* NdLaTe₆, neutral V_Te (next to 2 Nd and 4 Te) in a sheet, 32-atom cell, from the pure elements: PBEsol (remark: doubtful) E_form 0.67 eV
* BaTiO₃ [Pm, no. 6], neutral V_Ti, 30-atom cell: r²SCAN calculated largest energy gap near the Fermi level 2.596 eV, calculated HOMO-LUMO gap 0.000 eV; vs observed: BaTiO3 (P4mm): band gap = 3.3 eV (n-type)